Simulation summary

1. Cd single atom + V_S(top) in free-standing 1T-SnS<sub>2</sub> monolayer, landing site for approach from below: r²SCAN+rVV10 (remark: this method missed its lab check) height above the mid-plane of the sheet -2.50 Å
2. one Sn atom on free-standing monolayer 1H-WSe2 with a vacancy of one W and three of its Se neighbours (cut from the upper face), at its deepest site: r²SCAN+rVV10 height above the mid-plane of the sheet 0.16 Å, net atomic charge of Sn from Bader analysis 0.51 e, Hirshfeld magnetic moment of Sn 0.00 Bohr magnetons, total magnetization 0.0 Bohr magnetons, minimum Sn–Se distance 2.65 Å, minimum Sn–W distance 2.81 Å
3. one Sr atom on free-standing monolayer 1H-MoSe2 with one Se vacancy in the upper face, at the transition state for passing through: r²SCAN+rVV10 height above the mid-plane of the sheet -1.05 Å, net atomic charge of Sr from Bader analysis 1.25 e, Hirshfeld magnetic moment of Sr 0.00 Bohr magnetons, total magnetization 0.0 Bohr magnetons, minimum Sr–Se distance 2.62 Å, minimum Sr–Mo distance 2.76 Å
4. one Zr atom on free-standing monolayer 1H-MoSe2 with one Se vacancy in the upper face, at the transition state for passing through: r²SCAN+rVV10 (remark: the highest hop lies on one face, not in the crossing) height above the mid-plane of the sheet -3.35 Å, net atomic charge of Zr from Bader analysis 1.21 e, Hirshfeld magnetic moment of Zr 1.78 Bohr magnetons, total magnetization 4 Bohr magnetons, minimum Zr–Se distance 2.53 Å, minimum Zr–Mo distance 3.45 Å